Simulation summary

Compound  Symmetry  System  Functional  Remark  Scalar surface stress ½ Tr f (positive if tensile) [N/m]
ErZnAsO  #129  (001) surface, terminated by a half layer of Zn over As  DFT-r2SCAN  4f levels left out  -0.3
Sc₃Zn₅  #139  (101) surface, terminated by a half layer of Sc over Zn and Sc  DFT-r2SCAN  -  2.1
Ba₆Pd₂Ag  #162  (10-10) surface, terminated by a half layer of Ba₂Ag over Ba₂Pd  DFT-r2SCAN  -  0.1
LiMo₂SbO₈  #15  (10-1) surface, terminated by 2 O over O  DFT-r2SCAN  -  -0.3
Chevrel phase HoMo₆Se₈  -  (11-20) surface, terminated by Se over Se and Mo  DFT-r2SCAN  -  1.2
Gd₃Ir  #62  (100) surface, terminated by 2 Gd over Ir  DFT-r2SCAN  -  1.7
NdPd₂Si₂  #139  (101) surface, terminated by a half layer of Nd over Pd  DFT-r2SCAN  -  1.1
Hf3NbC2N2  R-3m  (0001) surface, ending in half a plane of Hf over N  DFT-r2SCAN  -  0.0
Rb₂NbF₆  #164  (10-10) surface, terminated by RbF over 2 F  DFT-r2SCAN  -  -0.1
Y₃Cu₄Ge₄  #71  (121) surface, terminated by Cu over Ge  DFT-r2SCAN  -  1.1
La₃BiO₇  #63  (110) surface, terminated by a half layer of La₂Bi₂ over 3 O  DFT-r2SCAN  -  1.4
BaCuSi₂P₃  #11  (001) surface, terminated by Ba over 2 P  DFT-r2SCAN  -  -0.3
Ir  P63/mmc  (10-11) surface, ending in half a plane of Ir over Ir and Ir  DFT-r2SCAN  -  3.8
wurtz-stannite Cu₂FeSiS₄  -  (120) surface, terminated by CuS over FeS and CuS  DFT-r2SCAN  -  0.0
ScZr₅N₆  #12  (131) surface, terminated by ScZr₅N₆ over ScZr₅N₆  DFT-r2SCAN  -  3.7
CuGa₃As₂Se₂  #115  (001) surface, terminated by a half layer of Cu over Se  DFT-r2SCAN  -  -0.1